Crystal, Space group, Case, Theory, Remark, Result
Mg4Pd3In, "P4/mmm, No. 123", "Sn_Mg, 1/16 substitution", rVV10, doubtful: it includes the strain energy of another functional's geometry, substitutional energy 0.62 eV
Mg3Y4Ir, "P4/mmm, No. 123", "Vac_Ir[0], simulation box of 32 atoms", HSE03, -, D(E) averaged from about 0.4 eV below to about 0.4 eV above E_F 0.759 states/eV per atom
Be2SeTe, "I-42d, No. 122", -, DFT (PBEsol), -, absorption edge at α = 10 μm⁻¹ 3.868 eV; reflectance (589 nm) 24.15 %; refractive index at a wavelength of 589 nm 2.932; extinction coefficient at 589 nm 0.000; refractive index at a wavelength of 193 nm 2.104; extinction coefficient at 193 nm 3.038
LaNiCuSi2, I-4m2, "(100) surface, 6.1 Å film", DFT (r2SCAN), -, work function Φ 3.84 eV
CaSn2S5, "P-1, No. 2", -, hybrid DFT (HSE06), -, calculated direct band gap 1.740 eV
AcTlSe2, "R-3m, No. 166", "(11-20) surface plane, thickness t = 4.5 Å", sX-LDA, -, CBM depth below vacuum 2.64 eV
KAlS2, "C2, No. 5", "Pb_Al (site 2 of 2), 1/8 substitution", DFT (PBEsol), -, calculated largest eigenvalue gap in the neighborhood of the Fermi level 2.606 eV; calculated energy gap between occupied and unoccupied states 0.215 eV
epsilon-FeSi-type NiSi, -, "Ti_Ni, 1/16 substitution", DFT (r2SCAN), "doubtful: the average over energy may be far from the value at the Fermi level itself, and can even change the other way", D(E) averaged from about 0.4 eV below to about 0.4 eV above E_F 0.307 states/eV per atom